RPBE//r2SCAN+rVV10 predicts that the reaction Al(HCOO)2* + F* → Al vacancy + AlF(HCOO)2(g) at a top Al atom (originally bonded to 4 F and 2 O) on amorphous AlOF (in a rebuilt form of the surface, 1.39 nm² cell) (remark: not checked against measurements; a state may be metastable; one site of one small amorphous model) has a desorption energy of the etch product of 2.83 eV.
HSE06 predicts that wurtzite-structure ZnO with 4.17% cation-site occupancy by germanium and 4.17% charge-compensating metal-site vacancies (stress-free, one quasi-random Zn44Ge2O48 cell, single domain) (remark: the same calculation in r2SCAN+rVV10 missed its lab check) has a piezoelectric constant d33 of 10.6 pm/V, a piezoelectric constant d31 of -5.2 pm/V, a piezoelectric constant d15 of -10.0 pm/V and a piezoelectric constant d33,f of a clamped film (along c) of 5.86 pm/V.
r2SCAN + harmonic transition-state theory predicts that a normal near-interfacial Si-Si bond in a nitrided-SiO2-on-Si structure ((001) orientation) (1.2 Å into the Si from interface 1, total charge 0, reaction: Si-Si + H2 → Si-H + H-Si) (remark: one path at one site in one model; only H's modes are counted; no tunnelling; not checked against measurements) has a kinetic isotope effect on the forward rate, hydrogen over deuterium (at 125 °C) of 2.6, a kinetic isotope effect on the forward rate, hydrogen over deuterium (at 400 °C) of 2.3, a kinetic isotope effect on the reverse rate, hydrogen over deuterium (at 125 °C) of 2.6 and a kinetic isotope effect on the reverse rate, hydrogen over deuterium (at 400 °C) of 1.9.
transition-state theory on optB88-vdW//r2SCAN+rVV10 gives H2 adsorbed on amorphous Si3N4 with 4.3 NH2 and 4.3 NH per nm², carrying the product of Ru(dmbd)(CO)3 → Ru(dmbd)(CO)2* + CO (1.16 nm² cell, gas at 10 Pa) (remark: not checked against measurements; one patch of a glass that a learned potential made; the slab has a lower form) a log10 of the equilibrium fractional coverage by the intact molecule, ignoring reactions (250 °C) of -7.7.
r2SCAN+rVV10 gives the etch step *RuBr + *Br → RuBr2(g) (the Ru is an adatom, and takes Br from the terrace) on Ru(0001) at a terrace loading of 4.0 Br/nm² (1.01 nm² cell) a Bader charge of the reacting Br atom at the transition state of -0.35 e.
B3LYP-D4/C-PCM with 12 explicit outer waters gives the monocation [Ru(C2H4NO2)(H2O)4]⁺ in water solution (octahedral, singlet, ligand bound by 1 amine N and 1 carboxyl O; ligand, in any protonation state: glycinate) a mean bond length from Ru to the ligand's carboxyl O of 2.070 Å, a mean bond length from Ru to the ligand's amine N of 2.103 Å, a mean bond length from Ru to water of 2.176 Å, a number of hydrogen bonds donated to the outer waters of 9 and a number of hydrogen bonds accepted from the outer waters of 5.
r2SCAN+rVV10 predicts that a Pbcn SnO2 (100) slab model (α-PbO2 prototype, 4 cation layers, no substrate) (indexed on a 4.7 × 5.7 × 5.2 Å cell, bare) (remark: not checked against measurements) has a surface stress along the cell's 5.23 Å edge (positive if tensile) of -2.62 N/m, a surface stress perpendicular to the cell's 5.23 Å edge (positive if tensile) of -1.14 N/m and a magnitude of the shear surface stress along the cell's 5.23 Å edge of 0.00 N/m.
LC-ωPBE-D3(BJ)/SMD//B3LYP-D4 with no outer waters predicts that [In(H2O)6]³⁺ + H3SiO4⁻ ⇌ [In(H3SiO4)(H2O)5]²⁺ + H2O in water (ligand, in any protonation state: silicate) (remark: the same calculation in ωB97M-V/SMD missed its lab check; the method's mean absolute error on like measurements is 8.8 log units) has a log10 of the binding constant at 25 °C of 17.5.
r2SCAN on r2SCAN+rVV10 geometries predicts that a C atom (bonded to 3 H and C) of intact adsorbed EtOH on bare Co(0001) (coverage 1.19 per nm²) (remark: the hole is probably overscreened in this small cell) has a Bader charge of C (with the core hole, counting its charge) of -1.12 e and an adsorbate's gain of Bader electrons with the core hole (which overstates the charge transfer) of 0.33.
HSE06-D3(BJ)//r2SCAN+rVV10 gives the reaction O-H* + SiH3Me → O-SiH2Me* + H2 (first ligand exchange) on SiO2 (amorphous, OH coverage 4.1 nm⁻²) (1.45 nm² cell) (remark: not checked against measurements; one patch of a glass that a learned potential made) an adsorption energy before reaction (negative if bound) of -0.59 eV, a reaction energy (from the separated reactants to the separated products) of -1.05 eV, a reaction energy (from the separated reactants to the separated products, at the best site found) of -1.17 eV, a reaction energy (from the separated reactants to the adsorbed products, before desorption) of -1.12 eV and a desorption energy of the gaseous product of 0.06 eV.
RPBE ΔSCF on r2SCAN+rVV10 geometries predicts that a C atom (bonded to 3 H and C; one of 4 alike) of gaseous tetraethoxysilane (Si(OEt)4) (isolated molecule) has a core-level C 1s binding energy (from the vacuum level, calibrated to one measured line) of 290.38 eV and a core-level C 1s binding-energy shift (relative to C bonded to 4 H in gaseous CH4) of -0.46 eV.
ωB97M-V//ωB97X-D3(BJ) gives the gas-phase dissociation ZrCl3(Me-amd)⁻ → ZrCl3⁻ + Me-amd (Me-amd: N,N'-dimethylacetamidinato) (remark: not checked against measurements; a ground state's spin is unsure) a dissociation energy at 0 K of 4.18 eV.